[MACE-MPA-0 (machine-learned potential)] Sr₂ScO₃Cl(100) slab (P4/nmm, tetragonal), 8.1 Å film: surface energy = 0.64 J/m2
[HSE06] NiCN₂ (Cmcm, orthorhombic), O at the N position, 1 in 16 (remark: doubtful): calculated widest gap near the Fermi level = 0.870 eV
[r2SCAN] AgGaBr₂I₂ (P1, triclinic), neutral He interstitial, 30-atom cell, from the pure elements: formation energy = 0.18 eV
[optB88-vdW] NbPt₂ intermetallic (Immm, orthorhombic), Pb at the Nb position, 1 in 9: density of states within about 0.4 eV of the Fermi level = 0.615 states/eV per atom
[r2SCAN+D3(BJ)] Ga₈TeSe₅S₂ (P1, triclinic), neutral Te-on-Ga antisite defect (site 6 of 8), 32-atom cell: net spin moment of the cell = 1 μB, largest spin moment on one atom = 0.315 μB
[MS0] Ti₂Rh₃ intermetallic, (001) thin film, about 8 Å thick: work function = 4.32 eV
[r2SCAN] RhCo₃Ni₂ intermetallic (P3m1, trigonal): bulk modulus = 227 GPa
[r2SCAN+SOC] ScRhIn₅ intermetallic (P4/mmm, tetragonal): density of states within about 0.4 eV of the Fermi level = 0.328 states/eV per atom